DFT results

At the MACE-MPA-0 (machine-learned potential) level, a Ta atom occupying an Y lattice site in yttrium scandium oxide YSc4O (space group Cmcm) (1 out of 4) shows an energy of substitution of -0.04 eV.

At the PBEsol+DMFT level, the cesium iron gallium fluoride CsFeGaF6 (space group P312) shows a max. long-lived d moment (PM state) of 3.923 Bohr magnetons and a largest instantaneous d-electron local moment of 3.933 Bohr magnetons.

At the GGA-PBEsol level, the vanadium nickel germanide VNiGe (space group P21/m) shows a D(E) averaged from about 0.2 eV below to about 0.2 eV above EF of 0.594 states/eV per atom, a Voigt–Reuss–Hill shear modulus of 82.36 GPa, an E_Hill of 216.2 GPa, a VRH Poisson's ratio of 0.312, a longitudinal wave speed cL in a polycrystal of 6.087 km/s and a polycrystalline shear wave velocity of 3.179 km/s.

According to r2SCAN+SOC, a neutral V vacancy in HfV2P (space group Cmcm) (24-atom cell) has a D(E) averaged from about 0.4 eV below to about 0.4 eV above EF of 0.679 states/eV per atom.

At the WC level, NbAu2Zn3 (space group P4/mmm) (remark: doubtful: it includes the strain energy of another functional's geometry) shows a ΔEf of -0.18 eV atom⁻¹.

According to mTASK, a (100) thin film of Tl2HSBr (ca. 12 Å thick, in the ordered crystal's own setting, outermost Tl sites occupied by Cs) has a VBM depth below vacuum of 4.19 eV.

At the HSE level, a two-dimensional structure of SnZnSSe (space group P3m1) (1 layer thick) (remark: doubtful) shows an electron affinity χ of 3.69 eV.

At the GGA-PBEsol level, Pt4AuCu (space group P4/mmm) shows a ΔEf of -0.01 eV atom⁻¹.

According to r²SCAN, Hf4AgPd3Cu4 intermetallic (space group I4mm) has a cell volume per atom of 16.1 Å^3/atom.

At the BEEF-vdW level, a Br atom occupying a Cl lattice site in RbGeF2Cl (space group P21/m) (1 out of 6) (remark: doubtful: it includes the strain energy of another functional's geometry) shows an energy of substitution of 0.40 eV.

At the HSE level, Cd substituting for Si in hexagonal WSi2 (space group P6222) (1 in 18) (remark: doubtful: it includes the strain energy of another functional's geometry) shows an energy of substitution of 2.42 eV.

At the MS-B86bl level, the (001) surface of potassium indium bromide K4InBr5 (space group I4/m) (9.8 Å thick) shows an electron affinity χ of 1.51 eV.